gas-phase dissociation WOCl4(OMe2) → WOCl3(OMe2) + Cl by ωB97M-V//ωB97X-D3(BJ) (remark: not checked against measurements) -> bond dissociation energy (BDE) at 0 K 2.45 eV
reaction Ta(SiH3)Cl4(g) → Ta(SiH3)Cl3(g) + Cl(g) by PBE0-D3(BJ)//ωB97X-D3(BJ) (remark: not checked against measurements) -> bond dissociation energy (BDE) at 0 K 3.88 eV
gas-phase dissociation SnH3(SiMe3) → SnH2(SiMe3) + H by r²SCAN-D4//ωB97X-D3(BJ) (remark: not checked against measurements) -> bond dissociation energy (BDE) at 0 K 3.00 eV
SnCl(NH2)2 → SnCl(NH2) + NH2 (gas phase) by r²SCAN-D4//ωB97X-D3(BJ) (remark: not checked against measurements) -> bond dissociation energy (BDE) at 0 K 1.23 eV
the gas-phase dissociation WClBr4 → WClBr3 + Br by PBE0-D3(BJ)//ωB97X-D3(BJ) (remark: not checked against measurements) -> bond dissociation energy (BDE) at 0 K 2.11 eV
gas-phase fragmentation of Se(SH) into atomic selenium and SH by PBE0-D3(BJ)//ωB97X-D3(BJ) (remark: not checked against measurements) -> bond dissociation energy (BDE) at 0 K 2.83 eV
gas-phase dissociation Hf(MeCp)Me → HfMe + MeCp by r²SCAN-D4//ωB97X-D3(BJ) (remark: not checked against measurements) -> bond dissociation energy (BDE) at 0 K 4.28 eV
reaction NbFCl2(g) → NbCl2(g) + F(g) by PBE0-D3(BJ)//ωB97X-D3(BJ) (remark: not checked against measurements) -> bond dissociation energy (BDE) at 0 K 5.73 eV
reaction FeF(CO)3(g) → Fe(CO)3(g) + F(g) by ωB97M-V//ωB97X-D3(BJ) (remark: not checked against measurements; far from the other functionals; a ground state's spin is unsure) -> bond dissociation energy (BDE) at 0 K 4.68 eV
the gas-phase dissociation SiH3(NH2) → SiH2(NH2) + H by r²SCAN-D4//ωB97X-D3(BJ) (remark: not checked against measurements) -> bond dissociation energy (BDE) at 0 K 3.63 eV
reaction GeHFCl2(g) → GeHFCl(g) + Cl(g) by PBE0-D3(BJ)//ωB97X-D3(BJ) (remark: not checked against measurements) -> bond dissociation energy (BDE) at 0 K 3.99 eV
the gas-phase dissociation RhO(OH)2 → Rh(OH)2 + O by B2GP-PLYP-D3(BJ)//ωB97X-D3(BJ) (remark: not checked against measurements) -> bond dissociation energy (BDE) at 0 K 4.19 eV